DFT results

Compound, Space group, Theory, Remark, Bulk over shear modulus, Longitudinal sound speed [km/s], Transverse sound speed [km/s], Mean sound speed [km/s], Debye temperature [K], Minimum lattice thermal conductivity [W/(m K)]
MnFeSn4, I4/mcm, r²SCAN, "metallic, and in good metals electrons carry most of the heat", 1.48, 4.08, 2.43, 2.69, 293, 0.66
LaMgCu2Si2, P-3m1, r²SCAN, "metallic, and in good metals electrons carry most of the heat", 1.51, 5.75, 3.41, 3.78, 431, 1.0
rhombohedral Y3RuO6, #148, r²SCAN, -, 2.11, 6.88, 3.71, 4.14, 524, 1.4
tetragonal NbPt2Zn, #123, r²SCAN, "metallic, and in good metals electrons carry most of the heat", 2.21, 4.82, 2.56, 2.86, 344, 0.90